HSE06 on r2SCAN geometries gives a Zn atom (bonded to 4 O at 1.97 to 2.06 Å) in In-Ga-Zn oxide (amorphous, 4:1:1 metal atomic ratio) (quenched sample no. 6, free of defects) (remark: such values missed their lab check; a learned potential made the glass) a quadrupole coupling C_Q of ⁶⁷Zn of 16.8 MHz.
HISS gives a Pd substitutional on Ga in cubic gallium monophosphide (spin-polarized, total moment 2 μB at charge state +1 and 3 μB at charge state 0) (remark: the spin is unsure; such values missed their lab check) a relaxation energy (charge +1, from the geometry of charge 0) of 0.12 eV, a Huang Rhys factor (charge +1, from the geometry of charge 0) of 6.0, an effective phonon energy (charge +1, along the +1/0 configuration coordinate) of 18 meV, a relaxation energy (charge 0, from the geometry of charge +1) of 0.15 eV, a Huang Rhys factor (charge 0, from the geometry of charge +1) of 6.6 and an effective phonon energy (charge 0, along the +1/0 configuration coordinate) of 20 meV.
DFT-r2SCAN predicts that the Nb–vacancy pair in alpha-elemental tantalum (in the lowest-energy configuration along its migration path) (remark: a rival form or path lies close; the same calculation in PBEsol missed its lab check) has a lowest principal value of the elastic dipole (positive if it expands the crystal) of -10.8 eV, a middle principal value of the elastic dipole (positive if it expands the crystal) of -10.0 eV and a highest principal value of the elastic dipole (positive if it expands the crystal) of -10.0 eV.
rev-vdW-DF2 gives one P_Ti substitutional defect at 4.2 Å depth under the TiN(100) surface (remark: this method missed its lab check on pure metals) a substitution energy (P taken from gaseous PH3 minus 3/2 H2, Ti returned to solid Ti) of 5.68 eV.
ωB97M-V//r2SCAN+rVV10 predicts that adsorbed B2H6 on a bare β-Si3N4 (0001) surface (coverage 0.67 per nm², reacted: split into B2H5 (on N and Si) and H (on Si), 2 B-H bonds opened) (remark: not checked against measurements; the surface is metastable, as it has a lower form; other products may be lower) has a reactive adsorption energy from the gas (negative if exothermic) of -4.18 eV.
DFT-r2SCAN predicts that extra O atom at an interstitial site near the amorphous HfO2/amorphous In2O3 interface (distance to interface 2 = 2.3 Å, in a-In2O3, local coordination 1 In + 1 O at q = +2, 3 In at q = -2) (remark: one site in one model; one charge is only metastable; the glass itself may hold the carrier; the defect moves or rebonds away from this site; not converged with the cell's size; its depth differs with its charge; the same calculation in HSE06 missed its lab check) has a transition level above valence band of amorphous In2O3 (0/-1) of 1.31 eV, a transition level above valence band of amorphous In2O3 (0/-2) of 1.23 eV and a transition level above valence band of amorphous In2O3 (-1/-2) of 1.14 eV.
RPBE predicts that Ni ad-cluster of 4 atoms on Ir(111) (not reacted with the substrate) (remark: the same calculation in r2SCAN+rVV10 missed its lab check) has an energy of the heaped or upright form less the flat-lying form of 0.67 eV.
rev-vdW-DF2 predicts that the elementary step MoF5* + SiI3* → MoF4* + SiFI3* on Si-terminated Mo5Si3(110) (remark: this method puts whole depositions too far uphill) has a reaction energy (each species adsorbed separately) of 1.01 eV.
r2SCAN-D4/SMD//B3LYP-D4 predicts that Si-O bond breaking by NH2O⁻(aq) in SiO2 modeled as a Si(OSiH3)2(OH)-OSiH3 cluster (explicit solvation by 3 further H2O, 1 mol dm⁻³ etchant, associative mechanism as an alternative to the lowest route found) (remark: this method missed its lab check) has a Gibbs energy barrier at 25 °C (largest rise from the reactants or any minimum reached first) of 82.4 kJ/mol.
DFT-r2SCAN predicts that an N dangling bond (backed by two Si) with Se in place of the N near the interface of Si3N4 on the polar faces of GaN (2.5 Å into the amorphous Si3N4 from interface 2, the N face, (000-1), of GaN against Si3N4) (remark: one site in one model; the glass itself may hold the carrier; the same calculation in HSE06 missed its lab check) has a transition level above valence band of GaN (+2/+1) of 0.76 eV.
rev-vdW-DF2//r2SCAN+rVV10 predicts that the reaction O-Zr(NEtMe)3* + H2O → O-Zr(NEtMe)2(OH)* + HNEtMe (co-reactant's ligand exchange; following O-H* + Zr(NEtMe)4 → O-Zr(NEtMe)3* + HNEtMe; the grafted Zr is bonded to one O and one OH of the surface) on hydroxylated hexagonal La2O3(0001), with 10.0 OH per nm² (1.20 nm² cell) (remark: r2SCAN+rVV10 missed its lab check on barriers; a higher saddle may lie on the way; the barrier may be largely the molecule's release from another site; the saddle covers only a later part of the step) has an activation barrier (from the adsorbed state) of 0.23 eV, a transition-state energy (relative to the separated reactants) of -0.54 eV and an overall barrier (largest rise from any state to a later one, desorption included) of 1.08 eV.
r2SCAN+rVV10 gives the band of the antisymmetric Si-C stretch of CH3 bonded to Si (mixed with the Al-O stretch of OH bonded to two Al; rock of CH3 bonded to Si; 2 modes per cell) at the reacting site before the step O-SiMe3* + TiCl4 → O-TiCl3* + SiMe3Cl (earlier: SiMe3(NMe2) binds at O-H and loses NMe2 as HNMe2) on hydroxyl-terminated α-Al2O3(0001) (15.3 μ-OH/nm²) (1.4 nm² per periodic cell) (remark: not checked against measurements) an infrared intensity (per cell, field normal to the surface) of 13 km/mol.
DFT-r2SCAN predicts that an O atom (bonded to 4 Zn at 1.94 to 2.00 Å) in In-Ga-Zn oxide (amorphous, 1:3:6 metal atomic ratio) (quenched sample no. 5, free of defects) (remark: such values missed their lab check; a learned potential made the glass) has a quadrupole coupling C_Q of ¹⁷O of 1.60 MHz and a field-gradient asymmetry η of 0.84.
detailed balance with unit sticking on RPBE//rev-vdW-DF2 predicts that NH3 adsorbed on Al/Cu-terminated η2-CuAl(001) (axes b < c < a) (remark: the same calculation in rev-vdW-DF2 missed its lab check on binding energies) has a log10 of the desorption rate constant in s⁻¹ (200 °C) of 8.5, a log10 of the desorption rate constant in s⁻¹ (300 °C) of 9.7 and a log10 of the desorption rate constant in s⁻¹ (400 °C) of 10.5.
LAK on r2SCAN geometries gives an O atom (neighbours Zn at 2.00 Å (which has 4 O), Zn at 2.02 Å (4 O), Zn at 2.03 Å (4 O), In at 2.17 Å (6 O); 3.62 Å from the defect) at an O vacancy with one H 3.4 Å away (charge -1; as H on metal; the missing O was bonded to 1 Ga and 3 Zn; the metals nearest to the vacant site are Zn at 1.5 Å, Ga at 1.6 Å, Zn at 2.8 Å, Zn at 3.3 Å and Zn at 3.4 Å) in amorphous In-Ga-Zn oxide (In:Ga:Zn = 1:1:2) (remark: such values missed their lab check; a learned potential made the glass; metals trap two of the electrons, and in HSE06 such forms are almost never as stable as charge +1) a quadrupole coupling C_Q of ¹⁷O of -1.31 MHz and a field-gradient asymmetry η of 0.50.
DD-r2SCAN gives a pair made of a N substitutional on O and a N substitutional on O in HfSiO4 (hafnium(IV) silicate) [I4_1/amd, #141] (ground-state configuration in each charge state) (remark: the pair may not be bound; its two charges lie on unlike sites or axes; not checked against measurements) a transition level above valence band (0/-2) of 4.17 eV, a pressure coefficient of the transition level's height above the valence band (0/-2) of 17 meV/GPa and a pressure coefficient of the transition level's depth below the conduction band (0/-2) of 7 meV/GPa.
HSE06 on r2SCAN geometries predicts that an O atom (bonded to 3 Ga at 1.86 to 1.97 Å) in amorphous InGaO_x (In/Ga = 1/2) (quenched sample no. 8, free of defects) (remark: such values missed their lab check; a learned potential made the glass) has a quadrupole coupling C_Q of ¹⁷O of 5.78 MHz.
DFT-HSE06 gives a pair made of an As substitutional on Si and a Cl substitutional on C in 4H-carborundum (hexagonal-site C plus hexagonal-site Si, spin moment 0 μB at q = 0, 1 μB at q = -1) (remark: depends on the cell's size) a transition level above valence band (0/-1) of 3.11 eV and a transition level below conduction band (0/-1) of 0.03 eV.
DFT-HSE06 predicts that an N vacancy near the interface of SiO2 on GaN(1-100) (3.3 Å into the GaN from interface 1, at a site bonded to 4 Ga) (remark: one site in one model; this method missed its lab check) has a transition level above valence band of amorphous SiO2 (+1/0) of 3.92 eV, a transition level below conduction band of amorphous SiO2 (+1/0) of 3.55 eV, a transition level above valence band of GaN (0/-1) of 3.05 eV, a transition level below conduction band of GaN (0/-1) of 0.16 eV, a transition level above valence band of amorphous SiO2 (0/-1) of 3.95 eV and a transition level below conduction band of amorphous SiO2 (0/-1) of 3.53 eV.
HSE06 on r2SCAN geometries predicts that the recoil ejection of MoO from the surface of monolayer of MoS2, then modified (S replaced by 2 O: 8.6 per nm²) (outward-normal kick to the whole MoO group incl. shared ligands, 3 Mo-S, 3 Mo-O and 1 O-Mo bonds to the surface, Mo 3.35 Å below the highest atom, 1.40 nm² cell, 0 K) (remark: not checked against measurements) has a frozen-atom removal energy (to take neutral MoO far away with every atom frozen) of 12.88 eV.
binary-encounter-Bethe (BEB) theory on Hartree-Fock orbitals with an ωB97M-V threshold predicts that gaseous Te(OEt)2 (name: diethoxotellurium) (remark: this method missed its lab check) has a peak total electron-impact ionization cross section of 18.0 Å².
ωB97M-V/C-PCM//B3LYP-D4 gives the aqueous cleavage of the Si-Sb bond of SiF3-SbH2 (a cluster model of antimony-doped silicon) by HF (3 further explicit waters, etchant at 1 mol/L, associative path) (remark: this method missed its lab check; the change with temperature is unreliable) a log10 of the Eyring rate per bond in s⁻¹ (80 °C, 1 mol/L of etchant) of 1.3.
RPBE ΔSCF on r2SCAN+rVV10 geometries gives a Cl atom (in Cl4Mo; bonded to Mo, and to Ag of the surface; one of 3 alike) of the adsorbed product of the step MoCl5 → MoCl4* + Cl* on adsorbate-free Ag (111) facet (at a coverage of 0.87/nm²) (remark: not checked against measurements; may be in another magnetic state; the product may have lower forms) a core-level Cl 2p3/2 binding-energy shift (relative to Cl bonded to H in gaseous HCl, after adding the adsorbate-free surface's work function) of -6.08 eV.
RPBE//rev-vdW-DF2 predicts that CH2N(a) → CH2(a) + N(a) on RuAl(110)-Al/Ru (remark: not checked against measurements) has a reaction energy (each species adsorbed separately) of 0.01 eV.